{"compound": "monoclinic SiSSe", "space_group": "P2_1/c", "system": "two-dimensional (2D) nanosheet, 2 layers", "method": "HISS", "CBM depth below vacuum [eV]": 2.89}
{"compound": "triclinic CoSb2O3Br2", "space_group": "P-1", "system": "two-dimensional (2D) nanosheet, 1 layer", "method": "rVV10", "remark": "not the ground state", "CBM depth below vacuum [eV]": 4.54}
{"compound": "orthorhombic CoLaO3", "space_group": "Pnma", "system": "(100) facet, 5.3 Å film", "method": "DFT-r2SCAN", "CBM depth below vacuum [eV]": 4.12}
{"compound": "CoTeMoO6", "system": "neutral cobalt vacancy in a sheet, 36-atom cell", "method": "r²SCAN+rVV10", "remark": "not the ground state; doubtful", "CBM depth below vacuum [eV]": 7.31}
{"compound": "trigonal TiCsO6I", "space_group": "P312", "system": "(11-20) facet, 10.4 Å film", "method": "DFT-PBEsol", "CBM depth below vacuum [eV]": 5.47}
{"compound": "orthorhombic CsH2I", "space_group": "Pmmn", "system": "(100) facet, 10.8 Å film", "method": "DFT-HSE06", "CBM depth below vacuum [eV]": 1.01}
{"compound": "tetragonal MgLiBN2", "space_group": "I-4m2", "system": "(100) facet, 11.3 Å film", "method": "rMS-RPBEl", "CBM depth below vacuum [eV]": 1.71}
{"compound": "tetragonal ordered Mg0.5Cd0.25Zn0.25Se", "space_group": "I-42m", "system": "(100) facet, 5.9 Å film", "method": "WC", "CBM depth below vacuum [eV]": 4.94}
{"compound": "HfS2Cl2", "system": "iodine incorporated on the chlorine sublattice in a sheet, 1 in 12", "method": "DFT-HSE06", "CBM depth below vacuum [eV]": 3.94}
{"compound": "Cs2AgRhF6", "space_group": "Fm-3m", "system": "(110) surface, 12.4 Å film", "method": "DFT-PBEsol", "CBM depth below vacuum [eV]": 4.27}
{"compound": "orthorhombic ordered K0.5Li0.5Br", "space_group": "Cmcm", "system": "(010) facet, 21.7 Å film", "method": "mBEEF", "CBM depth below vacuum [eV]": 2.25}
{"compound": "AsP3", "space_group": "Cm", "system": "sheet, 1 layer", "method": "HSE06+D3(BJ)", "remark": "doubtful", "CBM depth below vacuum [eV]": 4.05}